Formula  Space group  Case  Theory  Remark  Result
PbO  -  two-dimensional crystal  GGA-PBEsol  -  ionization potential (IP) 4.57 eV
PtHg₃Se₃Te  P4/mmm  -  GGA-PBE  doubtful: it includes the strain energy of another functional's geometry  formation energy 0.05 eV per atom